PBE0-D3(BJ) predicts that the gas-phase reaction In(OMe)3 + NH3 → In(NH2)(OMe)2 + MeOH (remark: not checked against measurements; the saddle lies below the separated products; the reactants first form a complex; the barrier from the reactants' complex may be much higher) has an enthalpy of activation, ΔH‡, at T = 298 K for a single step, with separated reactants as the zero of enthalpy of -49.8 kJ/mol and a ΔS<sub>act</sub> at 298 K, 1 bar (one step, reactants at infinite separation) of -149 J/(mol K).

scalar-relativistic r²SCAN gives the P + Ga system (two neutral atoms in free space) (for the lowest-energy unrestricted determinant found) a 2M_S at R = 0.2 Å of 2, a 2M_S at R = 0.25 Å of 2, a 2M_S at R = 0.3 Å of 2, a 2M_S at R = 0.35 Å of 2, a 2M_S at R = 0.4 Å of 2 and a 2M_S at R = 0.45 Å of 0.00.

PBE0-D3(BJ)/SMD//B3LYP-D4 gives the aqueous reaction CH3C(O)OOH + SiF(OH)2(SiH3) → CH3COOH + SiF(OH)2(OSiH3) (undissociated molecules at 1 mol/L in pure water, no explicit solvent) (remark: checked against only a few measurements) a Gibbs free energy change for the reaction at 25 °C of -520.2 kJ/mol.

LAK predicts that a V_O in a TaN(001)-electrode stack of amorphous Al<sub>2</sub>O<sub>3</sub> (2.1 Å from the outermost atomic plane of the electrode at interface 2, coordinated by 3 Al and 1 Ta, 8.0×10¹³ cm⁻²) (remark: one site in one model; the defect moves or rebonds away from this site; another form of the defect shifts it differently; only its sign was checked against measurements) has a ΔΦ<sub>e</sub>, positive for increasing effective work function of 0.30 eV.

a collision-limit estimate on PBE0-D3(BJ) predicts that the gas-phase reaction Ru(acac)3 → Ru(acac)2 + acac (acac: acetylacetonato) (remark: not checked against measurements) has a log10 k<sub>∞</sub> (s⁻¹), upper bound, 200 °C of -12.0, a log10 k<sub>∞</sub> (s⁻¹), upper bound, 300 °C of -6.1 and a log10 k<sub>∞</sub> (s⁻¹), upper bound, 400 °C of -2.0.

B2GP-PLYP-D3(BJ)//ωB97X-D3(BJ) gives the gas-phase dissociation BH(NMe2) → B(NMe2) + H (remark: not checked against measurements) an energy required to break the bond at T = 0 K of 3.01 eV.

r²SCAN+rVV10//rev-vdW-DF2 gives MoOF<sub>2</sub>* → MoF<sub>2</sub>* + O* on Mo(111) (remark: this method puts whole depositions too far uphill) an energy of reaction with all species adsorbed separately of 0.18 eV.

optB88-vdW//rev-vdW-DF2 predicts that CHC_ads on cobalt (0001) (remark: the same calculation in rev-vdW-DF2 missed its lab check) has a formation energy relative to CH<sub>4</sub>(g) and H<sub>2</sub>(g) of 2.45 eV.

r²SCAN-D4/SMD//B3LYP-D4 with no outer waters predicts that the aqueous conversion of [Cu(C2H2N3)(H2O)5]⁺ (octahedral, doublet, ligand bound by 1 ring N) to [Cu(C2H2N3)(H2O)4]⁺ (square pyramidal, doublet, ligand bound by 1 ring N) (balanced by liquid water; ligand, in any protonation state: 1,2,4-triazole) (remark: not checked against measurements) has a standard Gibbs energy difference (products − reactants) at 25 °C of 1.3 kJ/mol.

LAK on r²SCAN geometries gives an O atom (bonded to 3 Ga at 1.85 to 1.98 Å) in non-crystalline In-Ga oxide of metal composition In:Ga = 1:2 (undefected host, quenched structure no. 2) (remark: such values missed their lab check; a learned potential made the glass) a ¹⁷O NMR quadrupolar coupling parameter C_Q of 6.13 MHz.

r²SCAN ΔSCF on r²SCAN+rVV10 geometries gives an N atom (bonded to O and Co, and to Si and Co of the surface) of intact adsorbed Co(CO)3(NO) on pristine CoSi<sub>2</sub>(111) terminated by a complete Si–Co–Si triple layer (surface coverage 0.91 nm⁻²) (remark: its lab check passed, but had no case like this; at best metastable, as a reacted form is lower) a binding energy of the N 1s photoemission line (zero at the Fermi level, calibrated using one measured line) of 398.56 eV.

PBE0-D3(BJ) predicts that gaseous ZrCl3(OMe) has a central-atom-to-ligand Zr-Cl distance of 2.343 Å, a central-atom-to-ligand Zr-O distance of 1.863 Å, an IAO charge on the central Zr of 1.37 e and a central-atom Zr charge from Bader charge analysis of 2.45 e.